DFT results

2H-WSe2 (P63/mmc), P on Se's site next to Re on W's site, 2H polytype, at the measured lattice, charge 0, atom: Se with 1 Re at 2.51 Å, 2 W at 2.52 to 2.53 Å and 1 P at 3.22 Å, 2.5 Å from the defect; PBEsol ΔSCF on r2SCAN geometries (remark: such values missed their lab check, which had only other elements); Se 3d core-electron binding energy shift (ΔCEBE) relative to the pristine lattice: 0.16 eV